When HfPd2Cu (space group I4/mmm) is calculated with DFT-PBEsol, the density of states N(E) averaged over approximately E_F ± 0.2 eV is 0.368 states/eV per atom and the average v_F is 5.446 10⁵ m/s.
We ran rSCAN on TiAg2Al4 (space group R-3m) and found that its density of states N(E) averaged over approximately E_F ± 0.2 eV is 0.361 states/eV per atom.
We ran DFT-PBEsol on CuAl2-type dichromium boride (-1% (001) biaxial strain) and found that its density of states N(E) averaged over approximately E_F ± 0.2 eV is 0.830 states/eV per atom, its strain energy E_s is 3.288 meV atom⁻¹ and its mean biaxial stress (tension positive) is -6.061 GPa.
We ran DFT-r2SCAN on VPd3 (space group P6_3/mmc, No. 194) and found that its density of states N(E) averaged over approximately E_F ± 0.2 eV is 0.708 states/eV per atom and its max. atomic spin moment m_s is 1.784 Bohr magnetons.
When MnAu2Ag6 (space group P-1, No. 2) (+1% [100] uniaxial strain) is calculated with DFT-HSE06, the density of states N(E) averaged over approximately E_F ± 0.2 eV is 0.252 states/eV per atom, the spin polarization around the Fermi energy is -7.39 % and the max. atomic spin moment m_s is 4.556 Bohr magnetons.
When V2Al5Fe (space group Cmmm, No. 65) (at a pressure of 10 GPa) is calculated with DFT-r2SCAN, the density of states N(E) averaged over approximately E_F ± 0.2 eV is 0.300 states/eV per atom, the spin polarization around the Fermi energy is -65.09 % and the max. atomic spin moment m_s is 2.780 Bohr magnetons.
We ran WC on Fe2Pt6CuAg (space group Cm, No. 8) and found that its density of states N(E) averaged over approximately E_F ± 0.2 eV is 0.694 states/eV per atom, its spin polarization around the Fermi energy is -32.28 % and its max. atomic spin moment m_s is 3.042 Bohr magnetons.
When VTaCoSi2 (space group I-4m2, No. 119) is calculated with DFT-PBEsol, the density of states N(E) averaged over approximately E_F ± 0.2 eV is 0.878 states/eV per atom, the spin polarization around the Fermi energy is -3.52 % and the max. atomic spin moment m_s is 1.222 Bohr magnetons.
We ran HSE12 on HfZr2Ag (space group P4/mmm, No. 123) (+2% (110) biaxial strain) and found that its density of states N(E) averaged over approximately E_F ± 0.2 eV is 0.466 states/eV per atom and its average v_F is 3.577 10⁵ m/s.
When PbTi2ZrO6 (space group Fm-3m, No. 225) (at a pressure of 8 GPa) is calculated with DFT-r2SCAN (remark: doubtful), the density of states N(E) averaged over approximately E_F ± 0.2 eV is 0.300 states/eV per atom and the max. atomic spin moment m_s is 1.053 Bohr magnetons.
We ran WC on WV2C (space group Cmcm, No. 63) and found that its density of states N(E) averaged over approximately E_F ± 0.2 eV is 0.489 states/eV per atom.
We ran DFT-PBEsol on SrAu2Ga2 (space group P4/nmm, No. 129) (at a pressure of 2 GPa) and found that its density of states N(E) averaged over approximately E_F ± 0.2 eV is 0.432 states/eV per atom.
When Fe5PtCoNi3 (space group P4mm, No. 99) (-0.8% (001) biaxial strain) is calculated with MGGAC, the density of states N(E) averaged over approximately E_F ± 0.2 eV is 0.670 states/eV per atom, the spin polarization around the Fermi energy is -61.29 % and the max. atomic spin moment m_s is 3.005 Bohr magnetons.
When Mg3Lu4Al (space group P4/mmm, No. 123) is calculated with DFT-PBEsol, the density of states N(E) averaged over approximately E_F ± 0.2 eV is 0.829 states/eV per atom.
We ran DFT-HSE06 on Zr2W2N3 (space group C2/m) (-0.8% uniaxial strain along [100]) and found that its density of states N(E) averaged over approximately E_F ± 0.2 eV is 0.184 states/eV per atom, its strain energy E_s is 0.718 meV atom⁻¹ and its axial stress under uniaxial loading (tensile positive) is -2.605 GPa.
We ran WC on MgInSnSb (space group P4mm, No. 99) (with the lattice vectors of MgInSnBi) (remark: doubtful) and found that its density of states N(E) averaged over approximately E_F ± 0.2 eV is 0.412 states/eV per atom.
We ran r2SCAN+rVV10 on IrPdGe (space group P4/nmm, No. 129) (+2% (100) biaxial strain) and found that its density of states N(E) averaged over approximately E_F ± 0.2 eV is 0.603 states/eV per atom.
When AlNb4Mo5 (space group P4/mmm, No. 123) is calculated with DFT-PBEsol, the density of states N(E) averaged over approximately E_F ± 0.2 eV is 0.933 states/eV per atom.
When V6RuCo (space group Pm-3, No. 200) (-0.5% [001] uniaxial strain) is calculated with DFT-r2SCAN, the density of states N(E) averaged over approximately E_F ± 0.2 eV is 0.771 states/eV per atom, the strain energy E_s is 0.337 meV atom⁻¹ and the axial stress under uniaxial loading (tensile positive) is -1.801 GPa.
When WTiSi3C5 (space group P3m1, No. 156) is calculated with GAM, the density of states N(E) averaged over approximately E_F ± 0.2 eV is 0.330 states/eV per atom.
We ran DFT-PBEsol on Co2AgRu4 (space group Imm2) and found that its density of states N(E) averaged over approximately E_F ± 0.2 eV is 1.181 states/eV per atom, its spin polarization around the Fermi energy is -18.87 % and its max. atomic spin moment m_s is 1.271 Bohr magnetons.
When Ir7Pd2 (space group P-31m, No. 162) is calculated with DFT-r2SCAN, the density of states N(E) averaged over approximately E_F ± 0.2 eV is 1.121 states/eV per atom.
When Rh2RuAl4 (space group R3m, No. 160) (-1% (0001) biaxial strain) is calculated with HISS (remark: doubtful: the average over energy may be far from the value at the Fermi level itself, and can even change the other way), the density of states N(E) averaged over approximately E_F ± 0.2 eV is 0.381 states/eV per atom.
When NaBi2 (space group Fd-3m, No. 227) is calculated with DFT (LDA) (remark: doubtful: the k-mesh, or the interpolation on it, may be too coarse), the density of states N(E) averaged over approximately E_F ± 0.2 eV is 0.313 states/eV per atom.